Simulation summary

PBEsol run on RhSc₄Mg₃ (space group P4/mmm) (remark: doubtful) finished: magnetic moment per atom = 0.02 μB/atom
HSE06 run on Ag₂PdNiO₄ (space group P2/m), (001) biaxial strain, ε = +2% finished: calculated E_g = 1.17 eV
SOGGA11 run on CaO₂ (space group C2/c) finished: calculated minimum vertical band gap = 3.381 eV
PBEsol+D3(BJ) run on Au₃RbS₂ (space group P3̄m1) (remark: doubtful: it relaxed to a cell whose proportions differ from the given one's by over 8%; without LO-TO splitting) finished: ω_max(Γ) = 349 cm^-1
HSE06 run on GaAuMg₂Se₄ (space group I4̄2m), P = 4 GPa (remark: without LO-TO splitting) finished: ω_max(Γ) = 315 cm^-1
EAM (force field) run on ZrTaMo3 (space group Fmm2) finished: atomic volume = 17.1 Å3/atom
MACE-MPA-0 (machine-learned potential) run on WBaO₃ (space group Pm3̄m) finished: atomic volume = 14.4 Å3/atom
TPSSh run on NaAgGa2Te4 (space group I-4) (remark: doubtful: the cell and its end members may not have kept one structure) finished: mixing enthalpy with respect to I4̄2d AgGaTe₂ and I4̄2d NaGaTe₂ = 22.09 meV per atom
HSE12s+SOC run on ScZn3InO6 (space group R3m), at 8 GPa finished: calculated E_g = 3.62 eV
r2SCAN run on Na₂GeSeTe (space group P2₁/m) finished: atomic volume = 29.2 Å3/atom
r2SCAN run on NaLi3Sr2S4 (space group Cm) finished: atomic volume = 21.6 Å3/atom
r2SCAN run on La2PdIrMg4 (space group Amm2) finished: calculated density = 5.997 g/cm³, average nearest-neighbor distance ⟨d_NN⟩ = 2.831 angstrom, lattice parameter along the a axis = 8.410 angstrom, cell length b = 4.247 angstrom, unit-cell parameter c = 10.45 angstrom, Mg-site bond length averaged over the 12 nearest neighbours = 3.208 angstrom
HSE06 run on SnCuSc (space group P6₃mc) (remark: without LO-TO splitting) finished: ω_max(Γ) = 259 cm^-1
PBEsol run on CuKS (space group Cmcm) finished: atomic volume = 21.0 Å3/atom
PET-OMAD-S (machine-learned potential) run on MoTi₂Si (space group P4₂/mmc) finished: atomic volume = 14.6 Å3/atom
HSEsol run on CdAlSiN3 (space group P21) finished: calculated E_g = 3.35 eV
PBEsol on HSE06 bands with spin–orbit coupling run on GeSi3 (space group Pmmn), +3% biaxial strain in the (001) plane (remark: doubtful) finished: spherically averaged electron mobility μ_n (300 K) = 2111 cm² V⁻¹ s⁻¹, average electron mobility in the strained plane at 300 K = 2933 cm² V⁻¹ s⁻¹, μ_n (300 K, normal to strain plane) = 466.4 cm² V⁻¹ s⁻¹, Tr(μ_h)/3 at T = 300 K = 9344 cm² V⁻¹ s⁻¹, average μ_h in the strain plane at 300 K = 7806 cm² V⁻¹ s⁻¹, μ_h (300 K, perpendicular to the strained plane) = 12420 cm² V⁻¹ s⁻¹
rVV10 run on Tl₃Sr₂BaS₃Cl₃ (space group Cm) finished: m_h* (harmonic average over directions) = 0.871 mₑ, Hill-averaged shear modulus G_H = 11.16 GPa, Young's modulus (Voigt–Reuss–Hill average) = 29.21 GPa, maximum zone-centre vibrational frequency of the computational cell = 217.1 cm^-1, mixing enthalpy with respect to R3m SrTlSCl and R3m BaTlSCl = -0.597 meV per atom, Poisson's ratio (Hill) = 0.309
r2SCAN run on LaGe₅ (space group Immm), (100) biaxial strain, ε = +2.25% finished: atomic volume = 21.8 Å3/atom
r2SCAN+rVV10 run on ordered BiBr₂I₀.₅Cl₀.₅ (space group Cm) finished: effective mass of electrons = 0.68 mₑ
r2SCAN+rVV10 run on WTeSe₄ (space group P2/m) finished: atomic volume = 25.2 Å3/atom
MACE-MPA-0 (machine-learned potential) run on NbCaSbO₆ (space group Cm) finished: Hill-averaged shear modulus G_H = 44.93 GPa, Young's modulus (Voigt–Reuss–Hill average) = 114.0 GPa, maximum zone-centre vibrational frequency of the computational cell = 825.1 cm^-1, mixing enthalpy with respect to C2/m CaNb₂O₆ and C2/m CaSb₂O₆ = 18.62 meV per atom, Poisson's ratio (Hill) = 0.268, v_L (polycrystal) = 5.634 km s⁻¹
r2SCAN run on TiGe (space group Pnma) finished: calculated density = 6.275 g/cm³, average nearest-neighbor distance ⟨d_NN⟩ = 2.569 angstrom, lattice parameter along the a axis = 6.689 angstrom, cell length b = 3.736 angstrom, unit-cell parameter c = 5.104 angstrom, Ti-site bond length averaged over the 7 nearest neighbours = 2.682 angstrom; vs expt.: TiGe (orthorhombic, Pmm2): density 5.86 g/cm³
PBEsol run on Sn₂Mg₂Sr (space group I4/mmm) finished: bulk resistivity at room temperature = 56.4 μΩ cm